With r2SCAN+rVV10, we obtain for B3-type ZnO with Sr at 25% cation-site occupancy (stress-free, Zn36Sr12O48 SQS supercell, one configuration) a Bader charge of Zn (average) of 1.25 e, a Bader charge of Sr (average) of 1.54 e and a Bader charge of O (average) of -1.32 e. With r2SCAN+rVV10, we obtain for tin-doped zinc blende Zn0.67Mg0.33O, 2.08% of cation sites, with vacancy compensation on 2.08% of cation sites (stress-free, Zn30Mg16SnO48 SQS supercell, one configuration) a Bader charge of Zn (average) of 1.27 e, a Bader charge of Mg (average) of 1.73 e, a Bader charge of Sn (average) of 2.36 e and a Bader charge of O (average) of -1.42 e.